DFT results

Within r²SCAN, MoTi$_3$C$_4$ in R-3m is found to have an energy of formation of -0.8 eV/atom.

LiNbO3-type TiZnO$_3$ in R3c was studied in HSE, where its theoretical band gap equals 4.7 eV. As measured, TiZnO3 (R-3) has a band gap of 3.1 eV.

Within r²SCAN, CdSr$_2$P$_2$ in Cmc2$_1$ is found to have a bulk modulus of 48 GPa.

Within Boltzmann equation in PET-MAD, on a structure that the potential relaxed and DFT didn't, HfSrGeO$_5$ in C2/c (temperature: 300) is found to have a share of the lattice thermal conductivity that is tunnelling between modes at 300 K by the Boltzmann equation in a learned potential of 14.81 %, a share of the heat-carrying phonons' scattering that is by four-phonon collisions at 300 K by the Boltzmann equation in a learned potential of 12.3 %, a free path beyond which half of the heat is carried at 300 K by the Boltzmann equation in a learned potential of 7.4 nm, a lattice thermal conductivity along a at 300 K by the Boltzmann equation in a learned potential of 2.59 W/(m K), a lattice thermal conductivity along b at 300 K by the Boltzmann equation in a learned potential of 2.54 W/(m K) and a lattice thermal conductivity along c at 300 K by the Boltzmann equation in a learned potential of 2.07 W/(m K).

a (110)-oriented Ga$_{16}$Co$_3$Y$_4$ surface in P4/mmm (non-spin-polarized) was studied in r²SCAN, where its surface energy equals 1.3 J/m2.

Within G0W0@r2SCAN, WTaN$_2$ in P-6m2 (start: r²SCAN) is found to have a lifetime of electrons at 2 eV by G0W0 of 5.3 fs, an inelastic mean free path of electrons at 2 eV by G0W0 of 2.3 nm, a lifetime of holes at 2 eV by G0W0 of 16.9 fs, an inelastic mean free path of holes at 2 eV by G0W0 of 6.1 nm and an inelastic mean free path of electrons at 5 eV by G0W0 of 0.7 nm.

Mo$_2$Hf$_2$C$_3$ in C2/m was studied in r2SCAN, from the optical spectrum, where its plasma energy of the free electrons equals 4.24 eV.

Within r²SCAN, a (01-12)-oriented phenakite-type Be$_2$GeO$_4$ surface is found to have a surface energy of 1.4 J/m2.

Within r2SCAN+U, Cs2AgNiO4 in Amm2 is found to have an energy of formation of -1.0 eV/atom.

Cr$_2$ZnN$_3$ in Immm was studied in r²SCAN, where its largest atomic moment equals 2.11 μB, its magnetisation equals 0.00 T, its size of the spin polarisation at Fermi level equals 0.00 % and its lead of parallel spins over the best other order equals -26 meV per magnetic atom.

AlNb$_3$Mg$_2$B$_{12}$ in P6/mmm was studied in r²SCAN, where its net moment equals 0.0 μB/atom.

Within r2SCAN+rVV10, TiIn$_2$Se$_5$ in P-1 is found to have a density of 5.49 g/cm³, an energy above competing phases of 73 meV/atom and a cohesive energy of 3.80 eV/atom.

MnP-type IrSi in Pnma (gap: HSE06) was studied in an index that was given by hand (remark: with an index that was given by hand), where its mask's difference in best focus between two pitches equals 5.0 nm, its thickness for an optical density of 3 at 193 nm equals 36 nm, its contrast of the mask's dense lines equals 95.3 %, its film's refractive index n at 193 nm equals 2.78 and its film's extinction coefficient k at 193 nm equals 2.80.

HgCs$_2$Ge$_4$Te$_8$ in I-42m was studied in r2SCAN+rVV10, harmonic, where its lowest optical phonon at Γ (negative if imaginary) by r2SCAN equals 20 cm⁻¹, its highest phonon at Γ without the LO shift by r2SCAN equals 276 cm⁻¹, its lowest phonon among the waves that double the cell (negative if imaginary) by r2SCAN equals -5 cm⁻¹ and its top of the phonon spectrum by r2SCAN equals 278 cm⁻¹.

Within r²SCAN, Sc5Zr4TiCo5Ni5As10 in R3m is found to have an energy of formation of -1.0 eV/atom.

Ca$_2$LiSbO in P4/mmm was studied in DD-r2SCANH with spin-orbit coupling, where its excess of the least direct gap over the band gap by DD-r2SCANH equals 0.00 eV.